DFT results

HSE06 run on BaFLiSe (P4/nmm, #129) finished: computed VBM–CBM gap = 4.18 eV
HSE06 run on CoCu2Al4 (C2/m), +3% biaxial strain in the (001) plane finished: computed VBM–CBM gap = 0.00 eV
PBEsol run on In5GaAs2Sb4 (Cm), +1% biaxial strain in the (010) plane finished: computed VBM–CBM gap = 0.00 eV
PBEsol run on CoTa3 (Cmcm, #63), at the lattice parameters of Ta3Rh finished: computed VBM–CBM gap = 0.00 eV
DD-r2SCANH run on O5Sc2Sr2 (P4/mmm, #123), (100) in-plane biaxial strain of -2.25% finished: computed VBM–CBM gap = 4.62 eV
r2SCAN0 run on O6Sr3W (C2/m, #12) finished: computed VBM–CBM gap = 5.48 eV
r2SCAN run on BaFLaS2 (P4/nmm, #129) finished: computed VBM–CBM gap = 0.86 eV
HSE06 run on corundum-type O3V2 (remark: doubtful) finished: computed VBM–CBM gap = 0.70 eV; vs experiment: O3V2 (phase not stated): band gap = 0.66 eV (70 K)
HSE06 run on AuCdY4Zn2 (Pmm2, #25) finished: computed VBM–CBM gap = 0.00 eV
r2SCAN-L run on Ca5Ga4Sn (P4/mmm, #123) finished: computed VBM–CBM gap = 0.00 eV
HSE12s run on CrMo8 (I4/mmm, #139) finished: computed VBM–CBM gap = 0.00 eV
LDA (VWN) run on D019 AlTi3, (10-10) in-plane biaxial strain of +2.4% finished: computed VBM–CBM gap = 0.00 eV; vs experiment: unstrained AlTi3 (P63/mmc): band gap = 0 eV (metallic, no gap)
HSE06 run on NiCoSn4 (I422) finished: computed VBM–CBM gap = 0.00 eV
HSE06 run on Ag7Ga (Pmmm, #47) finished: computed VBM–CBM gap = 0.00 eV
r2SCAN run on Rb4CuAgP2 (C2/m), C2/m order with 100% unlike pairs finished: computed VBM–CBM gap = 1.37 eV
SCAN run on HfO4Pt (I41md, #109) finished: computed VBM–CBM gap = 1.58 eV
HSE12 run on CoCuNb (P63/mmc, #194) finished: computed VBM–CBM gap = 0.00 eV
TASK run on AsAuCs2 (Cmcm, #63), at the lattice parameters of Cs2AuSb finished: computed VBM–CBM gap = 2.02 eV
OFR2 run on B4CoCr4Ni (Pmmm, #47), (100) in-plane biaxial strain of +2% finished: computed VBM–CBM gap = 0.00 eV
r2SCAN run on AuNb6Zr (Amm2, #38), at the lattice parameters of TaNb6Au finished: computed VBM–CBM gap = 0.00 eV
CAM-B3LYP run on MgNa2Se4Si (I-42m, #121), at the lattice parameters of MgAg2SiSe4 finished: computed VBM–CBM gap = 5.57 eV
GW (G0W0 from PBEsol) run on Ir4P4SSe3 (R3, #146) finished: computed VBM–CBM gap = 1.91 eV
HSE06+D3 run on F4Si (I-43m, #217) finished: computed VBM–CBM gap = 10.25 eV
LDA run on BiTe (P4/mmm, #123) finished: computed VBM–CBM gap = 0.00 eV